Computed values

gas-phase reaction WCl6 → WCl5 + Cl / ωB97M(2)//PBE0-D3(BJ) (remark: spin-orbit coupling is treated only roughly) / bond dissociation enthalpy, ΔH_298 205.3 kJ/mol
gas-phase reaction Hf(NMe2)3 → Hf(NMe2)2 + NMe2 / CCSD(T)//PBE0-D3(BJ) (remark: not checked against measurements) / bond dissociation enthalpy, ΔH_298 352.0 kJ/mol